Calculated properties

r2SCAN+U and HSE06 predicts that Ba4MnTaO8 (Cmmm, #65) has a largest ωLO among the polar modes of 635 cm⁻¹.

r2SCAN and r2SCAN+rVV10 gives PbVO3Cl (Pnma, #62) a largest ωLO among the polar modes of 1012 cm⁻¹.